* trigonal W3Hf3C5N (space group P31m): optB86b-vdW (remark: doubtful: it includes the strain energy of another functional's geometry) E_mix (ref. HfWN2 and HfWC2, both P-6m2) -34.35 meV atom⁻¹